Calculated properties

Compound & Symmetry & Method & Polycrystalline longitudinal sound velocity [km s⁻¹] & Shear sound speed (polycrystalline) [km s⁻¹] & Debye temperature derived from elastic moduli [K] \\
\hline
ordered LaSn$_{0.25}$Ge$_{0.75}$ & #8 & GGA-PBEsol & 4.160 & 2.359 & 259.4 \\
ScGaBi2S6 & Pm & GGA-PBEsol & 3.417 & 1.803 & 208.0 \\
Nb$_{3}$CrRu$_{4}$ & #229 & PET-OMat-S (machine-learned potential) & 5.079 & 1.847 & 250.2 \\
Mg$_{2}$Ir$_{2}$Al & #71 & GGA-PBEsol & 4.633 & 2.435 & 317.1 \\
RuPdAs & F-43m & PET-OMat-S (machine-learned potential) & 5.288 & 2.745 & 361.7 \\
Fe$_{5}$Rh & #12 & GGA-PBEsol & 5.867 & 3.148 & 461.1 \\
NbW$_{2}$Mo$_{9}$ & #71 & GGA-PBEsol & 6.179 & 3.300 & 439.7 \\
Sr2Pd2Au2SiGe3 & C2 & GGA-PBEsol & 3.956 & 2.010 & 248.0 \\
HfRuCoAl & #216 & HSEsol & 6.081 & 3.570 & 489.9 \\
Pt7Au & Fm-3m & PET-OMat-S (machine-learned potential) & 3.783 & 1.469 & 197.5 \\
half-Heusler ZrPdGe & - & SevenNet-0+D3(BJ) (machine-learned potential) & 4.577 & 1.511 & 191.9 \\
TiMoGe & #59 & GGA-PBEsol & 6.098 & 3.196 & 426.4 \\
KSrMg4 & F-43m & PET-OMAD-S (machine-learned potential) & 4.575 & 2.768 & 288.4 \\
Ba2Sc2AsP & Imma & GGA-PBEsol & 3.206 & 1.799 & 189.4 \\
YRu & Pm-3m & PET-OMAD-S (machine-learned potential) & 4.397 & 2.128 & 267.5 \\
HfZr$_{3}$N & #221 & PET-OMAD-S (machine-learned potential) & 4.915 & 2.528 & 320.3 \\
KBaSb & #216 & GGA-PBEsol & 3.033 & 1.631 & 152.6 \\
ordered Y$_{3}$Sn$_{0.5}$Si$_{0.5}$C & #225 & MACE-MPA-0 (machine-learned potential) & 5.681 & 3.420 & 396.7 \\
Y$_{6}$P$_{3}$Te$_{2}$S & #12 & GGA-PBEsol & 5.327 & 3.106 & 356.8 \\
TaV$_{5}$ & #65 & GGA-PBEsol & 5.338 & 2.138 & 300.7 \\
AlB$_{3}$As$_{2}$P$_{2}$ & #42 & PET-OMat-S (machine-learned potential) & 7.922 & 4.839 & 645.3 \\
Mg$_{3}$Hf$_{3}$Cu$_{3}$ZnIn$_{2}$ & #44 & GGA-PBEsol & 4.213 & 2.213 & 283.6 \\
Mg$_{3}$HfZr$_{5}$ & #8 & GGA-PBEsol & 4.649 & 2.619 & 307.0 \\
LiScAgAl & F-43m & rev-vdW-DF2 & 5.474 & 3.180 & 409.1 \\
Ti$_{2}$TaW$_{5}$ & #12 & GGA-PBEsol & 4.739 & 2.250 & 300.3 \\
CaLuZn$_{4}$ & #216 & PET-OMat-S (machine-learned potential) & 3.778 & 2.075 & 257.2 \\
MgYCo4 & F-43m & PET-OMat-S (machine-learned potential) & 4.794 & 2.236 & 308.2 \\
B$_{3}$As$_{2}$N & #36 & GGA-PBEsol & 8.959 & 5.732 & 854.2 \\
HfNb$_{5}$Au$_{2}$ & #115 & GGA-PBEsol & 4.848 & 2.445 & 313.1 \\
GaAl$_{3}$P$_{3}$N & #25 & GGA-PBEsol & 7.503 & 4.180 & 536.2 \\
K$_{2}$VMnF$_{6}$ & #225 & SevenNet-0 (machine-learned potential) & 5.224 & 2.759 & 370.8 \\
Ti3Zn & Pm-3n & HSE06 hybrid DFT & 6.445 & 3.780 & 494.1 \\